[r2SCAN+rVV10] AuSb4Te7 [P-3m1, no. 164], point defect Bi_{Sb} (site 2 of 2), 1 out of 12: density of states within about 0.4 eV of the Fermi level = 0.305 states/eV per atom
[r²SCAN] intermetallic Y3Rh3In2 [P63/mcm, no. 193], point defect Sn_{In}, 1 out of 8: density of states within about 0.4 eV of the Fermi level = 0.609 states/eV per atom